{"formula": "TaRe₃S₄Te₄", "sg": "R3m", "case": "Sb-on-S substitution (next to 3 Re), 1 in every 16 substituted", "xc": "DFT-LDA", "remark": "doubtful: it includes the strain energy of another functional's geometry", "substitution energy [eV]": 1.87}
{"formula": "RuPtZnAl", "sg": "F4̄3m", "case": "(110) surface, 17.0 Å thick", "xc": "TM", "remark": "doubtful", "density of states within about 0.2 eV of the Fermi level [states/eV per atom]": 0.485}
{"formula": "Ru₂Ni", "sg": "Cmcm", "case": "(001) surface, 8.4 Å thick", "xc": "DFT (PBEsol)", "density of states within about 0.2 eV of the Fermi level [states/eV per atom]": 1.081}
{"formula": "MgZrIrIn", "sg": "F-43m", "xc": "DFT-LDA", "hole mass (harmonic mean over directions) [m_e]": 0.565}
{"formula": "MgCdZn2O4", "sg": "I-4m2", "case": "(100) surface, 4.4 Å film", "xc": "HSE06 hybrid DFT", "surface energy [J/m2]": 0.57}
{"formula": "Co2PtNi", "sg": "I4/mmm", "xc": "MS1", "net moment [μB/atom]": 1.19}
{"formula": "NaLiBa2H6", "sg": "P4/mmm", "case": "Mg substituting for Na, 1 in 4", "xc": "r2SCAN meta-GGA", "remark": "doubtful", "net spin moment of the cell [μB]": 0.260, "largest spin moment on one atom [μB]": 0.011}
{"formula": "CuAgSb₂", "sg": "Pm", "xc": "r2SCAN-L", "density of states within about 0.4 eV of the Fermi level [states/eV per atom]": 0.446}